Simulation summary

formula	system	functional	remark	result
AlAs (aluminium arsenide)	Vac(As), charge +1, atom: As with 4 Al at 2.45 to 2.49 Å, 4.0 Å from the defect	PBEsol ΔSCF on r2SCAN geometries	such values missed their lab check	As 3d core-level shift (CLS) referenced to the ideal bulk crystal 0.30 eV
GaSb (gallium(III) antimonide)	Zn(Ga), charge -1	r2SCAN	-	distance of the zinc atom from its nominal lattice position 0.01 angstrom